DFT results

Crystal & System & Theory & Remark & Result \\
\hline
alpha-quartz silicon dioxide & Sn(Si)-S(O), charge state 0 & r2SCAN meta-GGA & - & Bader charge of O (one atom 3.4 Å from the defect's centre) -1.61 e; Bader charge of Si (one atom 3.5 Å from the defect's centre) 3.22 e; Bader charge of O (one atom 3.6 Å from the defect's centre) -1.62 e; Bader charge of O (mean over 3 atoms 3.7 Å from the defect's centre) -1.62 e; Bader charge of Si (one atom 3.7 Å from the defect's centre) 3.23 e; Bader charge of O (one atom 3.8 Å from the defect's centre) -1.62 e \\
hydroxylated (-111) surface of monoclinic HfO2 with 2.3 terminal and 2.3 bridging OH groups per nm² & O atom (in H2HfO2; bonded to H and Hf, and to Hf of the surface) of the adsorbed product of the step O-H* + O-Hf(OH)3* → (O)2Hf(OH)2* + H2O (earlier: HfCl4 binds at O-H and loses Cl as HCl, then H2O replaces the grafted group's Cl with OH, releasing HCl (three times)), adsorption density 0.76 nm⁻² & r2SCAN on r2SCAN+rVV10 geometries & the product may have lower forms & Bader charge of O (ground state) -1.34 e; Bader charge of O (with the core hole, counting its charge) -0.83 e; adsorbate's gain of Bader electrons with the core hole (which overstates the charge transfer) 0.27 \\
hydroxyl-terminated α-Al2O3(0001) at a bridging OH coverage of 15.3 nm⁻² & O atom (in F4HMoO; bonded to H and Mo; accepting 2 H bonds from O) of the adsorbed product of the step O-MoF5* + H2O → O-MoF4(OH)* + HF (earlier: MoF6 binds at O-H and loses F as HF), adsorption density 0.73 nm⁻² & r2SCAN on r2SCAN+rVV10 geometries & the product may have lower forms; less sure, as electrons probably drifted into a level that the hole pulls down & Bader charge of O (with the core hole, counting its charge) -0.76 e; adsorbate's gain of Bader electrons with the core hole (which overstates the charge transfer) 0.27 \\